When initially bare tetragonal SrTiO3(001), SrO-ended, after adsorbing 14.9 HCl per nm² (1.21 nm² cell) is calculated with r2SCAN+rVV10 (remark: a lower structure may exist; a rebuilt layer, which a real surface needn't reach), the HOMO level of the slab's upper half relative to vacuum is -7.58 eV and the lowest unoccupied eigenvalue of the upper half of the slab, aligned to the vacuum level is -5.28 eV.
When (2×1) Ge(100) with H on every dimer atom, one each, after 0.8 nm⁻² of the H is displaced by Cl (1.28 nm² cell) is calculated with HSE06//r2SCAN+rVV10 (remark: r2SCAN+rVV10 missed its lab check on level shifts), the HOMO level of the slab's upper half relative to vacuum is -5.41 eV and the lowest unoccupied eigenvalue of the upper half of the slab, aligned to the vacuum level is -3.65 eV.